Calculated properties

PBEsol run on Pd3Ni3Ge2Si (P-62m, No. 189), (10-10) surface, film thickness 10.7 Å finished: surface formation energy = 1.71 J/m2
r²SCAN+rVV10+SOC run on LaScNi2Ga2 (P-3m1) finished: N(E) within ~0.4 eV of EF = 0.749 states/eV per atom
OFR2 run on Co2CuAl2 (I4/mmm, No. 139) finished: N(E) within ~0.4 eV of EF = 0.665 states/eV per atom, spin polarisation of the electronic states near the Fermi level = -49.49 %, maximum site-projected spin moment = 1.272 μ_B
HSE06 run on Mg2Zn2S3Te (Cm) (remark: doubtful) finished: hole effective mass (harmonic mean over directions) = 0.460 m0